Calculated properties

a freestanding (112)-oriented tetragonal ZrO2 (P42/nmc) thin film with a thickness of 8 cation layers (Miller indices referred to a 3.6 × 3.6 × 5.2 Å cell, under -3% biaxial strain, clean surfaces) was studied in r²SCAN+rVV10 (remark: not checked against measurements; it may have no barrier to the lower form; only metastable), where its mean cation–O bond length for 2-coordinate O at the surface equals 2.05 Å, its average Bader charge on surface O atoms bonded to 2 cations equals -1.25 e, its mean cation–O bond length for 3-coordinate O at the surface equals 2.14 Å and its average Bader charge on surface O atoms bonded to 3 cations equals -1.30 e.
Within r²SCAN+rVV10, a substrate-free Hf0.5Zr0.5O2 film 5 cation layers thick, cut parallel to the (111) plane of the non-polar Pbcn crystal (layered order with alternate Hf and Zr planes, 4.9 × 5.7 × 5.2 Å reference cell for indices, +3% biaxial lattice strain, no surface passivation) (remark: not checked against measurements; it may have no barrier to the lower form; only metastable) is found to have an average metal–oxygen bond distance for O bonded to 2 cations at the negatively poled surface of 1.98 Å, a ⟨q_Bader⟩ of O bound to 2 cations at the P− face of -1.25 e, an average metal–oxygen bond distance for O bonded to 3 cations at the negatively poled surface of 2.17 Å and a ⟨q_Bader⟩ of O bound to 3 cations at the P− face of -1.36 e.
Within r²SCAN+rVV10, an isolated GeO2(001) slab of 5 cation planes built from the α-PbO2-like Pbcn phase (orientation given in the axes of a 4.3 × 5.3 × 4.8 Å cell, both faces clean) (remark: not checked against measurements) is found to have a mean cation–O bond length for 2-coordinate O at the surface of 1.77 Å, an average Bader charge on surface O atoms bonded to 2 cations of -1.18 e, a mean cation–O bond length for 3-coordinate O at the surface of 1.90 Å and an average Bader charge on surface O atoms bonded to 3 cations of -1.27 e.
Within r²SCAN+rVV10, a Pca2_1 HfO2 (011) slab in vacuum (8 cation layers) (polar axis [001], 37 Å² surface cell with 1 × (N substituted for O on the P+ surface, H⁺ adsorbed on the P− surface)) (remark: not checked against measurements) is found to have an avg. O bond length (O CN = 2, positive polar face) of 1.99 Å, an average net atomic charge (Bader) of oxygen with 2 cation neighbors at the polarization's positive face of -1.28 e, an avg. O bond length (O CN = 3, positive polar face) of 2.12 Å and an average net atomic charge (Bader) of oxygen with 3 cation neighbors at the polarization's positive face of -1.32 e.